Crystal  Case  Method  Remark  Bader charge of the attacked In [e]  Bader charge of the leaving O [e]
amorphous phase of In2O3  reaction In-O + H2O → In-OH + H-O of one molecule with one In-O bond, at one 2.07 Å bond picked for a low transition state and for a low product, with the attacked In bonded to 5 O, and the leaving O to 3 In at angles of 90° and 143° to the bond, before the molecule comes  r2SCAN+rVV10  a learned potential made the glass  1.91  -1.28